Formula  Space group  System  Functional  Remark  Result
NbTaZr  P3m1  -  PBEsol  -  density of states within about 0.2 eV of the Fermi energy 1.401 states/eV per atom; Fermi-surface average of vF 2.879 10⁵ m/s; shear modulus (VRH average) 36.79 GPa; polycrystalline Young's modulus (Hill) 102.1 GPa; elastic constant C11 197.3 GPa; elastic constant C12 147.3 GPa
AlAs2In3N2  C2  -  HSEsol+SOC  -  calculated band gap 0.61 eV
strontium aluminum niobate  I4/m  -  PBEsol  doubtful  θD from elastic constants 618.6 K; direction-averaged hole mass mh (harmonic mean) 1.216 m₀
wurtzite CdSe  P63mc  +1% biaxial strain in the (10-10) plane  PET-OMat-S (machine-learned potential)  -  frequency of the lowest Γ-point optical mode (negative values denote imaginary frequencies) 37.83 cm⁻¹
ClI5In2KSc  P1  -  r2SCAN  -  frequency of the lowest Γ-point optical mode (negative values denote imaginary frequencies) 27.19 cm⁻¹
Cl4Ga3O4Tl  Fmm2  -  r²SCAN+D3(BJ)  -  avg. distance from Ga to its 6 NNs 2.138 angstrom
Al3AsGaSb3  Amm2  at 4 GPa  PBE0  -  calculated band gap 1.33 eV
Ta4AlSi  I422  -  vdW-DF2  without LO-TO splitting  maximum zone-center phonon frequency (no LO-TO splitting) 421 cm⁻¹
Pd8STe  P-4  -  PBEsol  -  K0 167 GPa
Ga2O7Si2  C2/m  -  r2SCAN  -  atomic volume 10.4 Å³/atom
S8TiV2Zr  C2/m  -  rVV10  -  Hill-averaged Poisson ratio 0.239
CuS3Si  Pmma  -  HSE06+D3(BJ)  -  density of states within about 0.4 eV of the Fermi energy 0.226 states/eV per atom; shear modulus (VRH average) 17.92 GPa; polycrystalline Young's modulus (Hill) 46.61 GPa; frequency of the highest optical mode at Γ in the computed cell 569.4 cm⁻¹; Hill-averaged Poisson ratio 0.301